First-principles data

Ta on the Co site at the Σ11 (113)[1-10] symmetric tilt grain boundary in fluorite CoSi$_2$, solute swapped for a Co atom 0.9 Å from the plane of the boundary, one per 0.94 nm² of boundary area | DFT (r2SCAN) (remark: not checked against measurements; the solute relaxes over 1 Å off that site) | solute segregation energy, referenced to a substitutional site in bulk CoSi$_2$ (negative values favour segregation): -0.12 eV
P substituting for Co at the coincidence interface of Si-terminated CoSi2(111) with Ta-terminated WC-type TaN(0001), solute on an Co site, 1.8 Å from the interface, 0.86 nm²/solute, 7:12 matched surface cells, rotated 10.9°, TaN strained by -2.2%/-2.2% | DFT (r2SCAN) (remark: not checked against measurements; an idealized interface, with no sites tried inside the TaN) | solute segregation energy, referenced to a substitutional site in bulk CoSi$_2$ (negative values favour segregation): 0.47 eV